DFT results

formula	symmetry	case	theory	remark	result
GaAl3O6	R-3	holes	r2SCAN+SOC	-	Seebeck coefficient α for a doping density of 1e+18/cm³ at 900 K 869 μV K⁻¹; Seebeck coefficient α for a doping density of 1e+19/cm³ at 900 K 671 μV K⁻¹; Seebeck coefficient α for a doping density of 1e+20/cm³ at 900 K 472 μV K⁻¹; Seebeck coefficient α for a doping density of 1e+21/cm³ at 900 K 274 μV K⁻¹
alpha-HfMo2O8	-	-	r2SCAN and r2SCAN+rVV10	has imaginary modes	highest polar LO phonon frequency 1028 cm^-1